Crystal	System	Theory	Remark	Distance from the attacked Si to the leaving O [Å]	Distance from the attacked Si to the molecule's F [Å]	Distance from the molecule's F to the transferred H [Å]	Distance from the leaving O to the transferred H [Å]
fluorine-doped silicate glass (SiOF) with 7 at% F (Si$_{36}$F$_{8}$O$_{68}$ supercell)	reaction Si-O + HF → Si-F + H-O of one molecule with one Si-O bond, at one 1.63 Å bond picked for a low product, with the attacked Si bonded to 4 O, and the leaving O to 2 Si at an angle of 123° to the bond, in the product	r2SCAN+rVV10	the glass is a bond-switching model	3.27	1.58	3.14	0.97